Simulation summary

aqueous ligand substitution [MoO3(OH)]⁻ + C6H6O → [MoO3(C6H5O)]⁻ + H2O, ligand, in any protonation state: phenolate by LC-ωPBE-D3(BJ)/SMD//B3LYP-D4 with no outer waters (remark: not checked against measurements, and ωB97M-V/SMD's mean absolute error on binding constants is 8.1 log units) -> common logarithm of the reaction equilibrium constant at 25 °C -2.0
[WO2(HPO4)(OH)2(H2O)]²⁻(aq) + H3PO4(aq) ⇌ [WO2(HPO4)(H2PO4)(OH)(H2O)]²⁻(aq) + H2O, ligand, in any protonation state: phosphate by ωB97M-V/SMD//B3LYP-D4 with 12 explicit outer waters (remark: not checked against measurements, and ωB97M-V/SMD's mean absolute error on binding constants is 1.8 log units) -> common logarithm of the reaction equilibrium constant at 25 °C 3.0, standard reaction free energy ΔG° at 25 °C -17.3 kJ mol⁻¹
the aqueous equilibrium [TeO(OH)5]⁻ + C2H5NO2 ⇌ [TeO(C2H4NO2)(OH)4]⁻ + H2O, ligand, in any protonation state: glycinate by ωB97M-V/C-PCM//B3LYP-D4 with no outer waters (remark: not checked against measurements, and ωB97M-V/SMD's mean absolute error on binding constants is 8.1 log units) -> common logarithm of the reaction equilibrium constant at 25 °C -1.6
aqueous ligand substitution [VO(O2)(OH)2]⁻ + H2O2 → [VO(O2)2(H2O)]⁻ + H2O, ligand, in any protonation state: peroxide by PBE0-D3(BJ)/SMD//B3LYP-D4 with no outer waters (remark: not checked against measurements, and ωB97M-V/SMD's mean absolute error on binding constants is 8.1 log units) -> common logarithm of the reaction equilibrium constant at 25 °C 4.5